compound; symmetry; case; functional; remark; result
SnGe5Si2; #38; Si-site C, sublattice concentration 1/8; OFR2; -; calculated E_LUMO − E_HOMO 0.000 eV
Sr2Pd4BiSb; #15; -; PET-OMat-S (machine-learned potential); -; compression modulus 42 GPa
Ga3PAs2; #21; Ga-site Sn (next to 2 As and 2 P), doped with 4.17% tin; r²SCAN; -; "a-axis lattice constant 5.626 angstrom; lattice parameter b 16.88 angstrom; cell parameter along the c axis 5.632 angstrom; avg. dopant–NN distance (4 neighbors) 2.579 angstrom; change in average atomic volume 1.900 %"
Fe3Al; #71; -; PBEsol+DMFT; -; "long-time d-shell moment in the paramagnet (maximum over sites) 2.206 Bohr magnetons; highest instantaneous on-site magnetic moment of the d electrons 2.534 Bohr magnetons"
(110)-oriented TaCo surface; #63; 8.5 Å thick layer; GGA-PBEsol; -; average DOS within approximately ±0.2 eV of the Fermi level 1.059 states/eV per atom
(001)-oriented orthorhombic CaZrO3 surface; -; 11.1 Å thick layer; r²SCAN+rVV10; -; ionization potential (IP) 6.16 eV
BaSr2In3; -; (101) film, about 8 Å thick ({310} on the underlying cubic axes), with Tl for the outermost In; r²SCAN; doubtful; E_vac − E_F 2.91 eV
Ti2Te; I4/mmm; (101) surface, 13.0 Å film; HISS; -; average DOS within approximately ±0.2 eV of the Fermi level 0.488 states/eV per atom
Au2Cu2Sn; #127; -; PET-OMat-S (machine-learned potential); -; compression modulus 108 GPa
HfSn2S2Se4; C2/m; sheet, 1 layer; HSE06+D3; -; ionization potential (IP) 6.45 eV
Lu2Si2O7; #92; neutral Si vacancy, supercell size: 44 atoms; rSCAN; -; "cell spin magnetic moment 2 Bohr magnetons; largest single-site spin moment (m_max) 0.716 Bohr magnetons"
TaRhCoZn; F-43m; (110) surface, 6.4 Å film; LDA; -; "average DOS within approximately ±0.2 eV of the Fermi level 0.684 states/eV per atom; largest single-site spin moment (m_max) 0.000 Bohr magnetons"
MgHgZn2TeSe3; #1; -; r²SCAN; -; "isotropic aggregate V_S 1.915 km s⁻¹; Debye temperature (elastic) 214.0 K"
Mg2NiIn8; #123; neutral interstitial C, relative to the pure elements, supercell of 33 atoms; r²SCAN; -; defect formation enthalpy ΔH_f 2.53 eV
(010)-oriented PbSn5Se6 surface; #12; 12.7 Å thick layer; r²SCAN; -; calculated E_g^dir 0.916 eV
(100)-oriented NaAg2Cl3 surface; #139; 7.8 Å thick layer; HISS; -; calculated E_g^dir 3.861 eV
(0001)-oriented Zr3NO surface; #148; 10.4 Å thick layer; HSE; -; average DOS within approximately ±0.2 eV of the Fermi level 0.426 states/eV per atom
(100)-oriented AuAg2Sn surface; #119; 6.5 Å thick layer; r²SCAN; -; E_surf 0.78 J m⁻²
NaAlH4; I41/a; (101) surface, 9.0 Å film; GW (G0W0 from PBEsol); doubtful; calculated band gap 7.24 eV
CsLiHgTe2; #119; -; HSE; -; "calculated maximum gap around the Fermi energy 1.478 eV; calculated E_LUMO − E_HOMO 1.478 eV"
(100)-oriented V3Mo8 surface; #12; 9.4 Å thick layer; HSE; -; average DOS within approximately ±0.2 eV of the Fermi level 0.580 states/eV per atom
(110)-oriented MgYPt2 surface; #123; 4.9 Å thick layer; HSE12+SOC; doubtful: it includes the strain energy of another functional's geometry; E_surf 1.11 J m⁻²
(10-11)-oriented Zn4Al surface; #166; 9.6 Å thick layer; r²SCAN; -; "average nearest-neighbor distance 2.600 angstrom; slab thickness between the outermost nuclei 9.264 angstrom; smallest interatomic separation 2.538 angstrom"
RuCo6; #148; -; GGA-PBEsol; -; formation enthalpy 0.11 eV/atom
Hf4Zr2GaBi2; #38; -; GGA-PBEsol; -; "isotropic aggregate V_S 2.192 km s⁻¹; Debye temperature (elastic) 261.4 K"
Ba5Pt2In; Fmmm; Ge substituting for In, 1 in 4; GGA-PBEsol; -; ΔE_sub -0.30 eV
Ag2In2Sn; P4/mbm; (101) surface, 6.1 Å film; r²SCAN+SOC; -; E_vac − E_F 4.09 eV
La3RhAl3Sn2; #157; Sn-site In, sublattice concentration 1/6; PET-OMAD-S (machine-learned potential); -; ΔE_sub 0.51 eV
(111)-oriented Rb2MnI6 surface; #225; 19.2 Å thick layer; GGA-PBEsol; -; E_surf 0.08 J m⁻²
(010)-oriented Ba2SrAg surface; #62; 16.6 Å thick layer; r²SCAN+rVV10; -; average DOS within approximately ±0.2 eV of the Fermi level 1.362 states/eV per atom
Mg2ZnO3; P4/nmm; (100) surface, 9.0 Å film; PBEsol+D3(BJ); -; ionization potential (IP) 4.31 eV
CsAg2Br3; #63; Br-site S (4-fold site), sublattice concentration 1/12; LDA; doubtful: it includes the strain energy of another functional's geometry; ΔE_sub 1.51 eV